Simulation summary

Calculations on Si5C (space group Imm2) with Tersoff (force field) (remark: doubtful: it relaxed to a cell whose proportions differ from the given one's by over 8%) yield a volume per atom of 15.9 Å3/atom.
Calculations on AuCoNi2Sn4 (space group P2/m) with PBEsol yield a volume per atom of 17.9 Å3/atom.